First-principles data

compound  symmetry  system  method  result
Ba-Sr-Ca compound Ba$_3$SrCa$_2$  P4/mmm, #123  (110) face, 13.2 Å film  WC  calculated bandgap energy 0.00 eV
Zr2RuGa3  P63/mmc  -  DFT-PBEsol  C$_{33}$ 295.3 GPa; C$_{44}$ 95.00 GPa; ν$_H$ 0.272; polycrystalline P-wave velocity 5.621 km/s; transverse elastic wave velocity in the polycrystal 3.144 km/s; Debye temperature (elastic) 410.5 K
Co6TiSi4  P-6m2  -  r2SCAN+rVV10  volume 11.3 Å³ per atom
Pt2B  P63/mmc  Cd substituting for Pt, 1 in 16  DFT-PBEsol  substitution energy 0.19 eV
Ca-Ni-Ga compound Ca$_2$Ni$_2$Ga$_3$  C2/m, #12  (100) face, 13.4 Å film  DFT-PBEsol  specific surface energy 1.10 J m⁻²
SrCu$_3$O$_4$ (strontium copper oxide)  Pm-3n, #223  neutral $\mathrm{V_{Cu}}$, 32-atom cell  DFT-PBEsol  density of states within about 0.4 eV of the Fermi energy 0.397 states/eV per atom
RuPd$_3$SiGe$_3$  Pm, #6  -  optPBE-vdW  E$_f$ -0.38 eV atom⁻¹
SnGe$_2$Si$_9$  Cm, #8  -  TM  calculated width of the largest electronic gap close to E$_F$ 0.308 eV; calculated energy of the lowest unoccupied state relative to the highest occupied state 0.308 eV